Simulation summary

orthorhombic Ca$_{3}$SnF$_{2}$ (space group Cmcm, #63)
functional: SG4
remark: doubtful
effective mass of electrons: 0.56 m0